With r²SCAN, we obtain for monoclinic BaSi$_{5}$PN$_{9}$ [#8] a density of 3.84 g/cm³, an energy above competing phases of 27 meV/atom and a cohesive energy of 5.73 eV/atom.
With r²SCAN+D4, we obtain for ZrTe5 [Cmcm] a density of 5.87 g/cm³, an energy above competing phases of -25 meV/atom and a states at Fermi level of 0.02 per eV per atom. Experiment gives it a density of 6.102 g/cm³ (X-ray lattice constants).
Calculations on La2S3 [I-42d] with r²SCAN yield a density of 4.91 g/cm³, an energy above competing phases of 19 meV/atom and a cohesive energy of 5.84 eV/atom. In experiments on La2S3 (phase not stated), the density is 4.99 g/cm³ and the cohesive energy is 6.04 eV per atom (heats of formation).
Calculations on rhombohedral AgS [#166] with r²SCAN+rVV10 yield a density of 5.39 g/cm³, an energy above competing phases of 160 meV/atom, a cohesive energy of 3.06 eV/atom and a states at Fermi level of 0.24 per eV per atom.
Calculations on monoclinic Zn$_{8}$Ta$_{7}$O$_{24}$(HCO$_{3}$) [#6] with r²SCANh yield a density of 6.39 g/cm³ and an energy above competing phases of 154 meV/atom.
With r²SCAN+rVV10, we obtain for AlB2-type CaB$_{2}$ a density of 2.82 g/cm³, an energy above competing phases of 168 meV/atom, a cohesive energy of 5.16 eV/atom and a states at Fermi level of 0.29 per eV per atom.
Calculations on tetragonal LaAg$_{35}$ [#123] with r²SCAN yield a density of 10.12 g/cm³, an energy above competing phases of 36 meV/atom, a cohesive energy of 2.89 eV/atom and a states at Fermi level of 0.31 per eV per atom.
With r²SCAN, we obtain for Ta2FeOsAl2 [P4/mmm] a density of 12.32 g/cm³, an energy above competing phases of 240 meV/atom, a cohesive energy of 6.18 eV/atom and a states at Fermi level of 0.63 per eV per atom.